First-principles data

Compound, Space group, Case, Functional, Remark, Result, experimental value
413 MAX phase Ti4AlN3, -, -, GGA-PBEsol, -, shear modulus μ 161 GPa; modulus of elasticity 386 GPa, "shear modulus = 127 GPa (polycrystal, under 1 vol% TiN), Young's modulus = 310 GPa (polycrystal, under 1 vol% TiN)"
Lu4Sn3O12, P-1, -, HSE, -, volume per atom 13 Å³ per atom, -
orthorhombic titanium ruthenium aluminum silicide (Ti3Ru6AlSi2), Immm, -, r²SCAN, -, bulk modulus K 252 GPa, -
cubic HgF2, -, -, r2SCAN+rVV10, -, mass per unit volume 9.42 g/cm3; E_hull (compound itself excluded from the hull) 8 meV per atom; cohesive energy of the solid 2.49 eV atom⁻¹, cohesive energy = 2.25 eV per atom (heats of formation)
triclinic sodium cobalt oxide (Na2Co5O10), P-1, (001)-oriented surface, r2SCAN+U+rVV10, -, surface energy 0.7 J m-2, -
orthorhombic ruthenium tantalum oxide (RuTaO4), Cmmm, -, r²SCAN, -, mass per unit volume 8.47 g/cm3; cohesive energy of the solid 6.38 eV atom⁻¹; total density of states (TDOS) at EF 0.282 per eV per atom, -
rhombohedral beryllium nitride (Be3N2), R-3c, -, r²SCAN, -, bulk modulus K 221 GPa, -
cubic In8BiAg7Cs16Cl48, Fm-3m, -, r²SCAN, -, shear modulus μ 12 GPa; modulus of elasticity 33 GPa, -
trigonal intermetallic TiCoRu2Al2, P-3m1, -, r²SCAN, -, "vF (rms) 4.57 10⁵ m/s; a-axis plasma frequency 4.07 eV; ωp,b 4.07 eV; unscreened plasma frequency along c 3.32 eV", -
rhombohedral uranium hafnium phosphide (U4Hf3P8), R-3m, -, r²SCAN, -, "maximum local magnetic moment 2.08 μB; magnetization 0.00 T; absolute spin polarisation at the Fermi level 0.00 %; lowest energy among non-FM spin configurations, referenced to FM -18.2 meV per magnetic atom", -
rhombohedral Ba7ZrB6O18, R-3, -, r2SCAN+rVV10, -, enthalpy of formation -3.1 eV atom⁻¹, -
cubic europium fluoride (EuF2), Fm-3m, -, r²SCAN, -, shear modulus μ 33 GPa; modulus of elasticity 86 GPa, "shear modulus = 30.81 GPa (fluorite, 300 K, Hill average, ultrasonic pulse)"
monoclinic InScAuAgO4, P2_1/m, -, HSE, -, total magnetic moment per atom 0.0 μB/atom, -
Mg4ZnO5, C2/m, -, r²SCAN, -, shear modulus μ 119 GPa; modulus of elasticity 291 GPa, -
Ag4Mg8Al3CrTe16, P-4m2, -, r²SCAN, -, volume per atom 32 Å³ per atom, -
cubic lutetium magnesium oxide (Lu2MgO4), Fd-3m, (100)-oriented surface, r²SCAN, may be polar, surface energy 1.8 J m-2, -
Rb3Lu2Sc7Te12, C2/m, -, r2SCAN+rVV10, -, volume per atom 30 Å³ per atom, -
orthorhombic potassium manganese oxide (KMnO2), Cmcm, -, "r2SCAN+U, with faces that a learned potential relaxed and DFT didn't", -, "E_f (5 nm NP, from slabs relaxed by MLIP, not DFT) -1.849 eV atom⁻¹", -
hexagonal potassium calcium platinum phosphide (K2Ca3Pt9P7), P-6, (21-31)-oriented surface, r2SCAN+rVV10, -, surface energy 0.9 J m-2, -
rhombohedral cobalt platinum oxide (Co3PtO), R-3m, -, r²SCAN, -, enthalpy of formation -0.2 eV atom⁻¹, -
rhombohedral tantalum gold carbide (Ta5Au4C3), R-3m, -, r²SCAN, -, shear modulus μ 53 GPa; modulus of elasticity 148 GPa, -
Sc6Ni12IrPt3Si7, R3m, -, r²SCAN, -, total magnetic moment per atom 0.0 μB/atom, -
orthorhombic lithium vanadium oxide (LiVO3), Pca2_1, "neutral O vacancy, O-rich", r2SCAN+U, -, formation energy 2.8 eV, -
orthorhombic cesium gadolinium fluoride (CsGdF4), Pnma, -, r²SCAN, -, shear modulus μ 27 GPa; modulus of elasticity 71 GPa, -
tetragonal NaBa5B3O9Te, I4/mcm, -, HSE, -, volume per atom 18 Å³ per atom, -
KAu3Te4, Pm-3n, -, r²SCAN, -, volume per atom 30 Å³ per atom, -
monoclinic ScMg15YSi7O32, Cm, -, r2SCAN0, -, total magnetic moment per atom 0.0 μB/atom, -
Li6Ca3MgP2N8, P1, -, r²SCAN, -, bulk modulus K 82 GPa, -
monoclinic Li2NH3Te, P2_1/c, -, vdW-DF3-opt2, -, enthalpy of formation -0.6 eV atom⁻¹, -
orthorhombic silver niobium selenide (AgNb2Se4), Cmce, -, r²SCAN, -, bulk modulus K 59 GPa, -
Zr2NiAl3, R-3m, -, r²SCAN, -, mass per unit volume 5.37 g/cm3; E_hull (compound itself excluded from the hull) 8 meV per atom; cohesive energy of the solid 5.10 eV atom⁻¹; total density of states (TDOS) at EF 0.27 per eV per atom, -
triclinic Lu7TlGe4O20(001), P1, -, r²SCAN, -, surface energy 1.2 J m-2, -